{"compound": "monoclinic HfO2, space group P21/c, with Mg on 3.12% and Nb on 6.25% of cation sites", "system": "fully relaxed, single Hf29Nb2MgO64 SQS", "method": "r²SCAN+rVV10", "mean Bader charge on Nb atoms [e]": 2.88, "mean Bader charge on Hf atoms [e]": 2.72, "mean Bader charge on Mg atoms [e]": 1.78, "mean Bader charge on O atoms [e]": -1.35}